Simulation summary

HfS4Sn (space group P3m1, trigonal) / DFT-LDA / computed smallest direct gap 1.633 eV
AgGaY2 (space group P4/mmm, tetragonal) / GGA-PBEsol / lowest optical phonon frequency at Γ (imaginary shown as negative) 96.62 1/cm
BaI3K (space group P4/mbm, tetragonal) / GGA-PBE / computed Eg 3.3 eV
CaCu2PbSe4 (space group P4/mmm, tetragonal) / MACE-MPA-0 (machine-learned potential) / elastic stiffness constant C11 71.81 GPa / elastic stiffness constant C12 33.55 GPa / elastic stiffness constant C13 16.30 GPa / elastic stiffness constant C33 69.01 GPa / elastic stiffness constant C44 10.00 GPa
Cs2F3I3Pt (space group Fmm2, orthorhombic) / r²SCAN (remark: doubtful) / effective mass of electrons 0.30 m0
Sn2SSe (space group P4/mmm), on the lattice of Pb2SSe / GGA-PBEsol / K0 41 GPa
Cr4O15Sr6Y2 (space group C2, monoclinic) / r²SCAN / largest atomic spin magnetic moment 2.780 μB
BaGeH2O4 (space group I-42d, tetragonal) / vdW-DF-cx / effective mass of electrons 0.42 m0
CaHg2Sb2 (space group I4/mmm, tetragonal), at 8 GPa / WC / DOS within ~0.2 eV of EF 0.437 states/eV per atom
CsP2Re2 (space group I4/mmm, tetragonal) / r²SCAN / DOS within ~0.2 eV of EF 0.655 states/eV per atom
AlInP2 (space group P3m1, trigonal), +2% biaxial strain in (11-20), no Poisson relaxation / GGA-PBEsol / lowest optical phonon frequency at Γ (imaginary shown as negative) 76.94 1/cm
Ge5N8Si (space group R-3m, rhombohedral) / SevenNet-l3i5+D3(BJ) (machine-learned potential) / mean atomic volume 10 Å³ per atom